First-principles data

crystal & symmetry & system & theory & remark & result \\
\hline
monoclinic hafnium oxide & - & B interstitial (B$_{\mathrm{i}}$), q = -2, S = 1/2, approximately C1 symmetry & HSE06 & this charge is never the stable one & total net spin on boron atoms 0.44 electrons; total net spin on hafnium atoms 0.26 electrons; total net spin on oxygen atoms 0.30 electrons \\
3C-silicon carbide & F$\bar{4}$3m, No. 216 & Pt on the C site (Pt$_{\mathrm{C}}$), net charge: +1, unpaired electrons: 1 & HSE06 & from a small supercell, whose images affect the defect strongly & on-site force constant of Pt along the softest direction 20.7 eV/Å²; intermediate principal on-site spring constant k$_{mid}$ of platinum 20.7 eV/Å²; on-site force constant of Pt along the stiffest direction 25.6 eV/Å² \\
a vacancy of S in free-standing monolayer SnS (puckered) & - & - & rev-vdW-DF2 & such values missed their lab check & acceptor ionization energy (0/1-) 1.50 eV; transition level ε(0/1-) measured down from the CBM 0.01 eV; ε(0/-1) − E$_{vac}$ -3.29 eV \\
polar orthorhombic (Pca21) HfO2 with Y on 6.25% of the cation sites, Sc on 6.25% of the cation sites and compensating vacancies on 3.12% of the O sites & - & stress-free, one quasi-random Hf28Y2Sc2O62 cell, single domain, axis 1 the long one and 3 along the polarization as counted from fluorite & r²SCAN+rVV10 & not checked against measurements & e33 piezoelectric coefficient -1.07 C m⁻²; e31 piezoelectric coefficient -0.91 C m⁻²; e32 piezoelectric coefficient -1.22 C m⁻²; e15 piezoelectric coefficient -0.05 C m⁻²; e24 piezoelectric coefficient 0.59 C m⁻² \\
Si$_{0.5}$Ge$_{0.5}$(100) slab with one Si-bound OH and one Ge-bound H per dimer, alternating between the two sides of the row & - & reacted InMe3 (split into C2H6In (on Ge and O) and CH3 (on Si)), adsorbate coverage of 0.82 per nm² & r²SCAN on r²SCAN+rVV10 geometries & one random arrangement of the alloy; other products may be lower & adsorbate-induced vacuum level shift relative to the adsorbate-free surface -0.22 eV \\
lanthanum- and fluorine-doped tetragonal Hf$_{0.5}$Zr$_{0.5}$O$_{2}$ (space group P42/nmc) with La on 3.12% of the cation sites and F on 1.56% of the anion sites & - & fully relaxed, single Zr$_{16}$Hf$_{15}$LaO$_{63}$F SQS & HSE06 & not checked against measurements; the tetragonal cell is distorted, and is tetragonal only on average & average high-frequency dielectric constant ε$_{∞}$ 4.50 \\
H-elimination step cyclo[CCCH$_{2}$CH$_{2}$CHCHCH$_{2}$CH]* → cyclo[CCCH$_{2}$CH$_{2}$CCHCH$_{2}$CH]* + H* on an Rh(211) slab & - & - & RPBE//rev-vdW-DF2 & - & activation energy (E$_{a}$) relative to the adsorbed reactant state 0.94 eV \\
gallium- and fluorine-doped tetragonal ZrO$_{2}$ (space group P42/nmc) with Ga on 12.5% of the cation sites and F on 6.25% of the anion sites & - & fully relaxed, single Zr$_{28}$Ga$_{4}$O$_{60}$F$_{4}$ SQS & r²SCAN+rVV10 & not checked against measurements; the tetragonal cell is distorted, and is tetragonal only on average & average high-frequency dielectric constant ε$_{∞}$ 4.81 \\
cyclo[CCCHCHCHCHCHCH](ad) → CHCHCHCHCCCHCH(ad) on IrSi(011) (Si-terminated, axes b < a < c) & - & - & optB88-vdW//rev-vdW-DF2 & the same calculation in rev-vdW-DF2 missed its lab check & activation energy (E$_{a}$) relative to the adsorbed reactant state 1.26 eV \\
electron-impact ion-pair formation from gas-phase PO$_{2}$ giving PO⁺ and O⁻ & - & - & B2GP-PLYP-D3(BJ)//ωB97X-D3(BJ) & not checked against measurements & thermochemical threshold at 0 K 12.11 eV \\
otherwise hydrogen-terminated Si(110) surface & - & reaction SnCl2(g) → SnCl2* (addition to dangling bonds; the Sn atom bridges the two sites) at two bonded surface atoms (bare Si and bare Si), 1.25 nm² slab cell & transition-state theory on r²SCAN+rVV10 & this method missed its lab check on barriers; a barrierless path may exist; a lower path may exist & log10 k$_{ads}$→TS (k in s⁻¹) at 400 °C 11.0; log10 k$_{ads}$→TS (k in s⁻¹) at 600 °C 11.4; log10 k$_{ads}$→TS (k in s⁻¹) at 800 °C 11.6; log10 k$_{ads}$→TS (k in s⁻¹) at 1000 °C 11.7 \\
tetragonal (P42/nmc) ZrO2 with Al on 6.25% of the cation sites, Ga on 6.25% of the cation sites and compensating vacancies on 3.12% of the O sites & - & stress-free, one quasi-random Zr28Al2Ga2O62 cell & HSE06 on r²SCAN+rVV10 geometries & not checked against measurements; the tetragonal cell is distorted, and is tetragonal only on average & computed band gap E$_{g}$ (counting any defect levels) 5.3 eV \\
Zr substituting for W adjacent to V_Se in free-standing monolayer 2H-WSe$_{2}$ & - & - & HSE06 & - & q at E$_{F}$ = E$_{VBM}$ + E$_{g}$/2 -1 e; upper end of the range of stable charges 0.00 e; lowest thermodynamically stable charge state -2 e \\
bixbyite indium oxide & - & C-F pair (C$_{\mathrm{O}}$–F$_{\mathrm{O}}$), lowest formation energy configuration for each q & HSE06 & its two charges lie on unlike sites or axes; a charge isn't stable at this strain; not checked against measurements & ε(+1/-1) − E$_{VBM}$ at +2% (001) biaxial strain, lowest-energy orientation 2.561 eV \\
otherwise clean Ge(001)-2×1 in which one B atom replaces the first atom's dimer partner & - & reaction H* + H* → H2(g) (recombinative desorption) at neighbouring atoms of two dimers in one row (Ge-H and Ge-H), 2.56 nm² slab cell & HSE06-D3(BJ)//r²SCAN+rVV10 & not checked against measurements & reaction energy to the separated products 1.08 eV; reaction energy to the adsorbed products, before desorption 1.01 eV; E$_{des}$ of the gaseous product 0.06 eV \\
CsCl-type NiAl(110) / 4 atomic planes of bcc W(110) / CsCl-type NiAl(110) junction & - & written from the bottom layer up, lattice-matched with 4:6:4 surface cells, strains up to 2.9%, close-packed rows misoriented by 16° at the lower interface and 16° at the upper & PBEsol + Landauer transport & the same calculation in r2SCAN missed its lab check on sharp joins of pure metals; an idealized interface & area-normalized resistance 2.44 fΩ m²; mean reflection coefficient for electrons 71.8 %; area-normalized Landauer conductance 0.2947 ×10¹⁵ S/m² \\